Task: estimate the DFT-r2SCAN result for the point defect Zr_Al in AlN (net spin 0 μB at charge +1 and 1 μB at charge 0) (remark: such barriers missed their lab check, and real ones can be far lower).
Answer: Marcus electron-capture barrier, q = +1 0.00 eV

Task: estimate the optB88-vdW//rev-vdW-DF2 result for SiBrI(ads) → SiBr(ads) + I(ads) on HfSi(210) (Si termination, b < c < a setting) (remark: the same calculation in rev-vdW-DF2 missed its lab check).
Answer: forward barrier Ea,fwd, referenced to the adsorbed reactant 0.10 eV